Calculated properties

When Sn_Al in α-aluminum(III) oxide (minimum-energy configuration at every charge state) is calculated with r²SCAN (remark: not checked against measurements), the trace of the relaxation volume tensor for q = -1, E_F at the VBM is 17.0 Å3, the charge-state -1 relaxation volume, Fermi level pinned to the conduction band edge is 9.1 Å3, the gradient of formation energy against tensile biaxial strain, (001) plane, charge -1, p-type limit (E_F at VBM) is -640 meV/% and the strain coefficient of the formation energy for uniaxial stress along [100], tension positive, charge state q = -1, E_F = VBM is -226 meV/%.
We ran DD-r2SCAN on a Li_Ga-Cl_O pair in β-gallium sesquioxide (C2/m, no. 12) (minimum-energy configuration at every charge state) (remark: not checked against measurements) and found that its trace of the relaxation volume tensor for q = -1, E_F at the VBM is 7.8 Å3, its charge-state -1 relaxation volume, Fermi level pinned to the conduction band edge is 0.6 Å3, its gradient of formation energy against tensile biaxial strain, (001) plane, charge -1, p-type limit (E_F at VBM) is -122 meV/% and its strain coefficient of the formation energy for uniaxial stress along [100], tension positive, charge state q = -1, E_F = VBM is -14 meV/%.
We ran HSE on interstitial Fe in 4H-SiC (P63mc) (in the lowest form on its migration path) (remark: a rival form or path lies close; not checked against measurements) and found that its relaxation volume of the defect with charge 0 is 9.7 Å3.
We ran r²SCAN on one Cl atom captured by the Au monovacancy in cubic AuAl2 (gold dialuminide) (Fm-3m, no. 225) (Cl in 8-fold Al coordination) (remark: rough, from a coarse k-mesh) and found that its trace of the relaxation volume tensor is 11.3 Å3.
When a vacancy of N next to a vacancy of Si in beta-Si3N4 (P63/m) (in its lowest form at each charge) is calculated with r²SCAN (remark: not checked against measurements), the trace of the relaxation volume tensor for q = -1, E_F at the VBM is -7.3 Å3, the charge-state -1 relaxation volume, Fermi level pinned to the conduction band edge is -9.6 Å3, the gradient of formation energy against tensile biaxial strain, (001) plane, charge -1, p-type limit (E_F at VBM) is 258 meV/%, the strain derivative of the defect formation energy for uniaxial stress along [100] (tensile strain positive), charge state -1, E_F at the VBM, minimum over defect orientations is -4 meV/% and the max ∂E_form/∂ε for [100] uniaxial stress, tension positive, maximum taken over orientations, charge state q = -1, ε_F = VBM is 175 meV/%.
We ran DD-r2SCAN on a N_Si-B_Si pair in Si (elemental silicon) (minimum-energy configuration at every charge state) and found that its relaxation volume of the defect with charge 0 is -29.2 Å3, its dE_f/dε for biaxial strain in the (001) plane, tension positive, q = 0 is 229 meV/%, its rate of change of the formation energy with uniaxial-stress tensile strain along [110], q = 0, lowest value over orientations is 34 meV/% and its dE_f/dε for uniaxial stress ∥ [110] (ε > 0 in tension, q = 0, max. over orientations) is 180 meV/%.
We ran r²SCAN on Cu_Al in trigonal Al3Cu2 (P-3m1, no. 164) (mult. 1, site sym. -3m.) and found that its ΔV_rel, 135-site supercell is -3.4 Å3 and its Bader charge on the Cu antisite is -0.16 e.
We ran r²SCAN on Al_Ta in tetragonal Al3Ta (tantalum trialuminide) (I4/mmm, no. 139) (D0₂₂ phase) and found that its ΔV_rel, 108-site supercell is 3.6 Å3 and its Bader charge on the Al antisite is 0.12 e.
When W_Ta in theta-tantalum(III) nitride is calculated with GGA-PBEsol (remark: not checked against measurements), the trace of the relaxation volume tensor is -1.6 Å3, the slope of the defect formation energy versus biaxial strain in the (001) plane (tensile positive) is 52 meV/% and the ∂E_form/∂ε for [100] uniaxial loading with free lateral relaxation, tensile strain positive is 18 meV/%.
We ran DD-r2SCAN on a vacancy of N in wurtzite GaN (P63mc) (in its lowest form at each charge) (remark: not checked against measurements) and found that its trace of the relaxation volume tensor for q = +1, E_F at the VBM is -1.0 Å3, its charge-state +1 relaxation volume, Fermi level pinned to the conduction band edge is 5.1 Å3, its gradient of formation energy against tensile biaxial strain, (001) plane, charge +1, p-type limit (E_F at VBM) is -4 meV/% and its strain coefficient of the formation energy for uniaxial stress along [100], tension positive, charge state q = +1, E_F = VBM is -1 meV/%.
When a H_i-H_i pair in AlN (aluminium nitride) (minimum-energy configuration at every charge state) is calculated with DD-r2SCAN (remark: the pair may not be bound; not checked against measurements), the trace of the relaxation volume tensor for q = +2, E_F at the VBM is 8.9 Å3, the charge-state +2 relaxation volume, Fermi level pinned to the conduction band edge is 22.9 Å3, the gradient of formation energy against tensile biaxial strain, (001) plane, charge +2, p-type limit (E_F at VBM) is 21 meV/%, the strain derivative of the defect formation energy for uniaxial stress along [100] (tensile strain positive), charge state +2, E_F at the VBM, minimum over defect orientations is -11 meV/% and the max ∂E_form/∂ε for [100] uniaxial stress, tension positive, maximum taken over orientations, charge state q = +2, ε_F = VBM is 17 meV/%.
When P on In's site in zinc-blende InP (F-43m) (in its lowest form at each charge) is calculated with DD-r2SCAN, the trace of the relaxation volume tensor for q = +1, E_F at the VBM is -9.6 Å3, the charge-state +1 relaxation volume, Fermi level pinned to the conduction band edge is 4.4 Å3, the gradient of formation energy against tensile biaxial strain, (001) plane, charge +1, p-type limit (E_F at VBM) is 39 meV/%, the strain derivative of the defect formation energy for uniaxial stress along [110] (tensile strain positive), charge state +1, E_F at the VBM, minimum over defect orientations is -9 meV/% and the max ∂E_form/∂ε for [110] uniaxial stress, tension positive, maximum taken over orientations, charge state q = +1, ε_F = VBM is 47 meV/%.
We ran DD-r2SCAN on Se_O in monoclinic hafnium(IV) oxide (P21/c, no. 14) (minimum-energy configuration at every charge state) (remark: not checked against measurements) and found that its trace of the relaxation volume tensor for q = +2, E_F at the VBM is 8.5 Å3, its charge-state +2 relaxation volume, Fermi level pinned to the conduction band edge is 11.0 Å3, its gradient of formation energy against tensile biaxial strain, (001) plane, charge +2, p-type limit (E_F at VBM) is -268 meV/% and its strain coefficient of the formation energy for uniaxial stress along [100], tension positive, charge state q = +2, E_F = VBM is -27 meV/%.
When a v_Au-Co_Au pair in Au (gold) (at the energy minimum of the migration path) is calculated with r²SCAN (remark: a rival form or path lies close; the same calculation in PBEsol missed its lab check), the trace of the relaxation volume tensor is -12.1 Å3.
When Al on Nb's site in Nb (Im-3m) is calculated with r²SCAN, the ΔV_rel, 216-site supercell is -2.5 Å3, the shortest defect–Nb distance is 2.88 Å and the Bader net charge of the aluminum atom forming the defect is -0.28 e.
When O interstitial migration in tetragonal Ti2N (dititanium nitride) (P42/mnm, no. 136) (highest TS for [001] diffusion, O–Ti coordination number 4) is calculated with r²SCAN (remark: rough, from a coarse k-mesh), the trace of the relaxation volume tensor is 3.4 Å3.